First-principles data

Calculations on the displacement of H2O from [Bi(C3H4N2)(H2O)7]³⁺ by C3H4N2 to form [Bi(C3H4N2)2(H2O)6]³⁺ in aqueous solution (ligand, in any protonation state: pyrazole) with ωB97M-V/SMD//B3LYP-D4 with no outer waters (remark: this method missed its lab check; the method's mean absolute error on like measurements is 9.3 log units) yield a log10 of the binding constant at 25 °C of -1.1 and a standard Gibbs energy of reaction at 25 °C of 6.3 kJ/mol.
Calculations on the ligand exchange reaction [V(H2O)6]³⁺ + H2PO4⁻ → [V(H2PO4)(H2O)5]²⁺ + H2O in water (ligand, in any protonation state: phosphate) with LC-ωPBE-D3(BJ)/SMD//B3LYP-D4 with no outer waters (remark: the same calculation in ωB97M-V/SMD missed its lab check; the method's mean absolute error on like measurements is 10.4 log units) yield a log10 of the binding constant at 25 °C of 11.5.
Calculations on aqueous complex formation ([La(H3SiO4)(H2O)7]^2+ + H3SiO4^- = [La(H3SiO4)2(H2O)6]^+ + H2O) (ligand, in any protonation state: silicate) with r2SCAN-D4/SMD//B3LYP-D4 with no outer waters (remark: the same calculation in ωB97M-V/SMD missed its lab check; the method's mean absolute error on like measurements is 10.1 log units) yield a log10 of the binding constant at 25 °C of 9.0.
With ωB97M-V/SMD//B3LYP-D4 with 12 explicit outer waters, we obtain for aqueous complex formation ([Cr(NO3)(H2O)5]^2+ + NO3^- = [Cr(NO3)2(H2O)4]^+ + H2O) (ligand, in any protonation state: nitrate) (remark: this method missed its lab check; the method's mean absolute error on like measurements is 2.5 log units) a log10 of the binding constant at 25 °C of 1.6 and a standard Gibbs energy of reaction at 25 °C of -8.9 kJ/mol.
With PBE0-D3(BJ)/SMD//B3LYP-D4 with 12 explicit outer waters, we obtain for complex formation in water according to [VO(H2O)5]²⁺ + C6H5O7³⁻ = [VO(C6H5O7)(H2O)2]⁻ + 3 H2O (ligand, in any protonation state: citrate) (remark: the same calculation in ωB97M-V/SMD missed its lab check; the method's mean absolute error on like measurements is 3.3 log units; a structure keeps a stray imaginary mode) a log10 of the binding constant at 25 °C of 15.7.
With DLPNO-CCSD(T)/CBS//B3LYP-D4 plus ωB97M-V/SMD solvation with no outer waters, we obtain for the ligand-exchange equilibrium [Pd(C2H8N2)(H2O)2]²⁺ + C2H8N2 ⇌ [Pd(C2H8N2)2]²⁺ + 2 H2O in water (ligand, in any protonation state: ethylenediamine) (remark: the same calculation in ωB97M-V/SMD missed its lab check; the method's mean absolute error on like measurements is 9.5 log units) a log10 of the binding constant at 25 °C of 27.0.
Calculations on the formation of [Ga(C6H8N3O2)(H2O)3]²⁺ and 3 H2O from [Ga(H2O)6]³⁺ and C6H8N3O2⁻ in aqueous solution (ligand, in any protonation state: L-histidinate) with r2SCAN-D4/SMD//B3LYP-D4 with 12 explicit outer waters (remark: the same calculation in ωB97M-V/SMD missed its lab check; the method's mean absolute error on like measurements is 2.9 log units) yield a log10 of the binding constant at 25 °C of 13.0.
With LC-ωPBE-D3(BJ)/SMD//B3LYP-D4 with no outer waters, we obtain for the aqueous complex-formation reaction Sn(CH3N5)(OH)(H2O)2⁺ + CH2N5⁻ = Sn(CH2N5)(CH3N5)(OH)⁰ + 2 H2O (ligand, in any protonation state: 5-aminotetrazolate) (remark: the same calculation in ωB97M-V/SMD missed its lab check; the method's mean absolute error on like measurements is 10.4 log units) a log10 of the binding constant at 25 °C of 7.3.
Calculations on the aqueous equilibrium [Co(SO4)(H2O)5]⁺ + SO4²⁻ ⇌ [Co(SO4)2(H2O)4]⁻ + H2O (ligand, in any protonation state: sulfate) with ωB97M-V/SMD//B3LYP-D4 with no outer waters (remark: this method missed its lab check; the method's mean absolute error on like measurements is 9.3 log units) yield a log10 of the binding constant at 25 °C of 15.3 and a standard Gibbs energy of reaction at 25 °C of -87.1 kJ/mol.
Calculations on the aqueous equilibrium [Co(C2H8N2)(H2O)4]³⁺ + C2H8N2 ⇌ [Co(C2H8N2)2(H2O)2]³⁺ + 2 H2O (ligand, in any protonation state: ethylenediamine) with PBE0-D3(BJ)/SMD//B3LYP-D4 with no outer waters (remark: the same calculation in ωB97M-V/SMD missed its lab check; the method's mean absolute error on like measurements is 10.0 log units) yield a log10 of the binding constant at 25 °C of 26.0.
With ωB97M-V/SMD//B3LYP-D4 with 12 explicit outer waters, we obtain for the aqueous equilibrium [Cu(NH2OH)2]⁺ + NH2OH ⇌ [Cu(NH2OH)3]⁺ (ligand, in any protonation state: hydroxylamine) (remark: this method missed its lab check; the method's mean absolute error on like measurements is 2.5 log units; a species may have a lower form) a log10 of the binding constant at 25 °C of 0.6 and a standard Gibbs energy of reaction at 25 °C of -3.3 kJ/mol.
Calculations on aqueous complex formation ([Bi(CH3N5)(OH)(H2O)5]^2+ + CH2N5^- = [Bi(CH3N5)2(OH)2(H2O)]^+ + 3 H2O) (ligand, in any protonation state: 5-aminotetrazolate) with ωB97M-V/C-PCM//B3LYP-D4 with no outer waters (remark: the same calculation in ωB97M-V/SMD missed its lab check) yield a log10 of the binding constant at 25 °C of 11.1.
With ωB97M-V/C-PCM//B3LYP-D4 with no outer waters, we obtain for the aqueous equilibrium [Ru(C2H8N2)2(H2O)2]³⁺ + C2H8N2 ⇌ [Ru(C2H8N2)3]³⁺ + 2 H2O (ligand, in any protonation state: ethylenediamine) (remark: the same calculation in ωB97M-V/SMD missed its lab check) a log10 of the binding constant at 25 °C of 23.2.
Calculations on the binding of Br⁻ to [Pd(H2O)4]²⁺ in aqueous solution to form [PdBr(H2O)3]⁺ and H2O with ωB97M-V/SMD//B3LYP-D4 with 12 explicit outer waters plus a DLPNO-CCSD(T) correction found without them (remark: the same calculation in ωB97M-V/SMD missed its lab check; the method's mean absolute error on like measurements is 2.3 log units; a structure keeps a stray imaginary mode) yield a log10 of the binding constant at 25 °C of 8.0.
Calculations on the ligand-exchange equilibrium [Hg(C3H4N2)(H2O)5]²⁺ + C3H4N2 ⇌ [Hg(C3H4N2)2(H2O)2]²⁺ + 3 H2O in water (ligand, in any protonation state: pyrazole) with ωB97M-V/SMD//B3LYP-D4 with no outer waters (remark: this method missed its lab check; the method's mean absolute error on like measurements is 9.3 log units) yield a log10 of the binding constant at 25 °C of 7.7 and a standard Gibbs energy of reaction at 25 °C of -44.2 kJ/mol.
With r2SCAN-D4/SMD//B3LYP-D4 with 12 explicit outer waters, we obtain for the binding of F⁻ to [HfF4(H2O)4] in water to give [HfF5(H2O)2]⁻ and 2 H2O (remark: the same calculation in ωB97M-V/SMD missed its lab check; the method's mean absolute error on like measurements is 2.9 log units) a log10 of the binding constant at 25 °C of 5.1.
Calculations on the aqueous complex-formation reaction Mn(C2H4NO2)(H2O)4⁺ + C2H4NO2⁻ = Mn(C2H4NO2)2(H2O)2⁰ + 2 H2O (ligand, in any protonation state: glycinate) with r2SCAN-D4/SMD//B3LYP-D4 with no outer waters (remark: the same calculation in ωB97M-V/SMD missed its lab check; the method's mean absolute error on like measurements is 10.1 log units) yield a log10 of the binding constant at 25 °C of 8.8.
With r2SCAN-D4/SMD//B3LYP-D4 with no outer waters, we obtain for the aqueous equilibrium [Sn(C2H3N3)(H2O)3]²⁺ + C2H3N3 ⇌ [Sn(C2H3N3)2(H2O)3]²⁺ (ligand, in any protonation state: 1,2,4-triazole) (remark: the same calculation in ωB97M-V/SMD missed its lab check; the method's mean absolute error on like measurements is 10.1 log units) a log10 of the binding constant at 25 °C of -0.4.
With LC-ωPBE-D3(BJ)/SMD//B3LYP-D4 with no outer waters, we obtain for the formation of [Bi(C10H12N2O8)(H2O)2]⁻ and 6 H2O from aqueous [Bi(H2O)8]³⁺ and C10H12N2O8⁴⁻ (ligand, in any protonation state: ethylenediaminetetraacetate) (remark: the same calculation in ωB97M-V/SMD missed its lab check; the method's mean absolute error on like measurements is 10.4 log units) a log10 of the binding constant at 25 °C of 61.7.
Calculations on the ligand exchange reaction [Ce(H2O)8]³⁺ + C6H8N3O2⁻ → [Ce(C6H8N3O2)(H2O)7]²⁺ + H2O in water (ligand, in any protonation state: L-histidinate) with PBE0-D3(BJ)/SMD//B3LYP-D4 with 12 explicit outer waters (remark: the same calculation in ωB97M-V/SMD missed its lab check; the method's mean absolute error on like measurements is 3.3 log units) yield a log10 of the binding constant at 25 °C of 4.4.
Calculations on the aqueous equilibrium [Ce(H2PO4)(H2O)7]²⁺ + H2PO4⁻ ⇌ [Ce(H2PO4)2(H2O)6]⁺ + H2O (ligand, in any protonation state: phosphate) with PBE0-D3(BJ)/SMD//B3LYP-D4 with 12 explicit outer waters (remark: the same calculation in ωB97M-V/SMD missed its lab check; the method's mean absolute error on like measurements is 3.3 log units) yield a log10 of the binding constant at 25 °C of 5.1.
Calculations on the ligand exchange reaction [Ce(H2O)8]³⁺ + H2PO2⁻ → [Ce(H2PO2)(H2O)7]²⁺ + H2O in water (ligand, in any protonation state: hypophosphite) with PBE0-D3(BJ)/SMD//B3LYP-D4 with 12 explicit outer waters (remark: the same calculation in ωB97M-V/SMD missed its lab check; the method's mean absolute error on like measurements is 3.3 log units) yield a log10 of the binding constant at 25 °C of 4.1.
Calculations on the formation of [Fe(C9H6NO)(H2O)4]²⁺ and 2 H2O from [Fe(H2O)6]³⁺ and C9H6NO⁻ in aqueous solution (ligand, in any protonation state: 8-hydroxyquinolinate) with ωB97M-V/SMD//B3LYP-D4 with 12 explicit outer waters (remark: this method missed its lab check; the method's mean absolute error on like measurements is 2.5 log units; a ligand is largely a radical, so the oxidation state is only formal) yield a log10 of the binding constant at 25 °C of 12.8 and a standard Gibbs energy of reaction at 25 °C of -73.2 kJ/mol.
Calculations on the aqueous equilibrium [Sc(H2O)7]³⁺ + Cl⁻ ⇌ [ScCl(H2O)5]²⁺ + 2 H2O with ωB97M-V/C-PCM//B3LYP-D4 with no outer waters (remark: the same calculation in ωB97M-V/SMD missed its lab check) yield a log10 of the binding constant at 25 °C of 11.4.
With ωB97M-V/SMD//B3LYP-D4 with 12 explicit outer waters, we obtain for the displacement of H2O from [Ti(H2O)6]³⁺ by NH2OH to form [Ti(NH2OH)(H2O)5]³⁺ in aqueous solution (ligand, in any protonation state: hydroxylamine) (remark: this method missed its lab check; the method's mean absolute error on like measurements is 2.5 log units) a log10 of the binding constant at 25 °C of 3.7 and a standard Gibbs energy of reaction at 25 °C of -21.3 kJ/mol.
With r2SCAN-D4/SMD//B3LYP-D4 with 12 explicit outer waters, we obtain for the formation of [Rh(C5H7O2)(H2O)4]²⁺ and 2 H2O from [Rh(H2O)6]³⁺ and C5H7O2⁻ in aqueous solution (ligand, in any protonation state: acetylacetonate) (remark: the same calculation in ωB97M-V/SMD missed its lab check; the method's mean absolute error on like measurements is 2.9 log units) a log10 of the binding constant at 25 °C of 19.2.
Calculations on the complexation of [Ba(H2O)9]²⁺ by C10H12N2O8⁴⁻ in aqueous solution, forming [Ba(C10H12N2O8)(H2O)2]²⁻ and releasing 7 H2O (ligand, in any protonation state: ethylenediaminetetraacetate) with r2SCAN-D4/SMD//B3LYP-D4 with 12 explicit outer waters (remark: the same calculation in ωB97M-V/SMD missed its lab check; the method's mean absolute error on like measurements is 2.9 log units) yield a log10 of the binding constant at 25 °C of 18.8.
With r2SCAN-D4/SMD//B3LYP-D4 with no outer waters, we obtain for the aqueous reaction of [Ag(C2H3N3)(H2O)2]⁺ with C2H3N3 to form [Ag(C2H3N3)2]⁺ and 2 H2O (ligand, in any protonation state: 1,2,4-triazole) (remark: the same calculation in ωB97M-V/SMD missed its lab check; the method's mean absolute error on like measurements is 10.1 log units) a log10 of the binding constant at 25 °C of 4.4.
Calculations on aqueous complex formation ([Al(C2H4NO2)(H2O)4]^2+ + C2H4NO2^- = [Al(C2H4NO2)2(H2O)2]^+ + 2 H2O) (ligand, in any protonation state: glycinate) with r2SCAN-D4/SMD//B3LYP-D4 with 12 explicit outer waters (remark: the same calculation in ωB97M-V/SMD missed its lab check; the method's mean absolute error on like measurements is 2.9 log units) yield a log10 of the binding constant at 25 °C of 5.6.
Calculations on aqueous complex formation ([Ba(H2O)9]^2+ + H3SiO4^- = [Ba(H3SiO4)(H2O)8]^+ + H2O) (ligand, in any protonation state: silicate) with ωB97M-V/C-PCM//B3LYP-D4 with no outer waters (remark: the same calculation in ωB97M-V/SMD missed its lab check) yield a log10 of the binding constant at 25 °C of 7.5.
With r2SCAN-D4/SMD//B3LYP-D4 with 12 explicit outer waters, we obtain for aqueous complex formation ([Ge(H2O)4]^2+ + C2H4NO2^- = [Ge(C2H5NO2)(OH)(H2O)]^+ + 2 H2O) (ligand, in any protonation state: glycinate) (remark: the same calculation in ωB97M-V/SMD missed its lab check; the method's mean absolute error on like measurements is 2.9 log units) a log10 of the binding constant at 25 °C of 12.5.
Calculations on the aqueous equilibrium [Co(C5H7O2)(H2O)4]⁺ + C5H7O2⁻ ⇌ [Co(C5H7O2)2(H2O)2] + 2 H2O (ligand, in any protonation state: acetylacetonate) with ωB97M-V/C-PCM//B3LYP-D4 with no outer waters (remark: the same calculation in ωB97M-V/SMD missed its lab check) yield a log10 of the binding constant at 25 °C of 15.6.